Calculated properties

Measurements on TlPbI3 (Cmcm) find a band gap of 2.3 eV (indirect). According to r2SCAN, TlPbI3 (Pm-3m) has a calculated E_g of 1.7 eV.